Calculated properties

[r2SCAN+rVV10] initially uncovered monoclinic-phase HfO₂ (1̄11) facet following adsorption of 6.9 HBr per square nanometre, in-plane supercell area: 1.31 nm2 (remark: a rebuilt layer, which a real surface needn't reach): mean Bader charge (added H bonded to 1 O) = 0.62 e, mean H-O bond length (added H bonded to 1 O) = 0.986 Å
[r2SCAN+rVV10] Cl-substituted α-quartz SiO₂(0001) (0.7 O nm⁻² removed from the clean siloxane surface, 2 Cl added per O removed), in-plane supercell area: 1.44 nm2: mean Bader charge (added Cl bonded to 1 Si) = -0.78 e, mean Cl-Si bond length (added Cl bonded to 1 Si) = 1.999 Å
[r2SCAN+rVV10] Si(111) with a full top-site Cl termination (one Cl per top Si atom) after adsorbing 1.7 Cl per nm², in-plane supercell area: 1.15 nm2 (remark: a rebuilt layer, which a real surface needn't reach): mean Bader charge (added Cl bonded to 1 Si) = -0.79 e, mean Cl-Si bond length (added Cl bonded to 1 Si) = 2.064 Å
[r2SCAN+rVV10] AlN(10-10), with one F on each top Al and one H on each top N, after adsorbing 1.1 HF per nm², in-plane supercell area: 0.93 nm2: mean Bader charge (added H bonded to 1 F) = 0.75 e, mean H-F bond length (added H bonded to 1 F) = 0.940 Å
[r2SCAN+rVV10] N-covered Mo(110) at a coverage of 7.2 N atoms/nm², starting from the clean surface, in-plane supercell area: 0.84 nm2: mean Bader charge (added N bonded to 3 Mo) = -1.26 e, mean N-Mo bond length (added N bonded to 3 Mo) = 1.956 Å
[r2SCAN+rVV10] I-covered Cu(100) at a coverage of 3.9 I atoms/nm², starting from the clean surface, in-plane supercell area: 1.01 nm2: mean Bader charge (added I bonded to 4 Cu) = -0.33 e, mean I-Cu bond length (added I bonded to 4 Cu) = 2.707 Å
[r2SCAN+rVV10] initially bare α-Al2O3(0001), after adsorbing 10.2 HBr per nm², 1.37 nm² cell (remark: a rebuilt layer, which a real surface needn't reach): mean Bader charge (added Br bonded to 1 Al) = -0.77 e, mean Br-Al bond length (added Br bonded to 1 Al) = 2.340 Å
[r2SCAN+rVV10] β-Si₃N₄(101̄0) after N → 3 Cl substitution at 3.0 sites/nm² on the clean surface, in-plane supercell area: 1.32 nm2 (remark: a rebuilt layer, which a real surface needn't reach; this coverage is unstable against its neighbours, or a lower structure was missed): mean Bader charge (added Cl bonded to 1 Si) = -0.78 e, mean Cl-Si bond length (added Cl bonded to 1 Si) = 2.030 Å